Computed values

Compound & Symmetry & Case & Functional & me* [m_e] \\
\hline
mullite-type Bi₂Ga₄O₉ & - & - & r2SCAN+rVV10 & 0.64 \\
BeSiN2 & Pmc21 & - & r2SCAN, without spin-orbit coupling, over all directions & 0.48 \\
CuMgBeAlS₄ & #4 & - & r2SCAN, without spin-orbit coupling, over all directions & 0.38 \\
ScGa₂RhO₆ & #11 & carriers: electrons & HSE06 with spin-orbit coupling where it matters & 1.31 \\
CsPrBr4 & P4/nbm & - & r2SCAN+rVV10 & 1.13 \\
BeGeN2 & Pbam & - & HSE06 with spin-orbit coupling where it matters, over all directions & 0.32 \\
Mg3Zn2O5 & I4/mmm & - & HSE06 with spin-orbit coupling where it matters, over all directions & 0.35 \\
MgTiSnO2(AsO4)2 & P-1 & - & r2SCAN+rVV10, without spin-orbit coupling, over all directions & 3.64 \\